DFT results

formula  space group  theory  result
Ni4MgGe  P-6m2, hexagonal  PET-OMat-S (machine-learned potential)  cell volume per atom 12.1 Å^3/atom
Sc2YN3  P-3m1, trigonal  DFT-PBE  volumetric mass density 4.857 g cm⁻³; average nearest-neighbor distance ⟨dNN⟩ 2.311 Å; length of lattice vector a 3.290 Å; c-axis length 8.054 Å; average nearest-neighbor distance at the 6-coordinate Y site 2.388 Å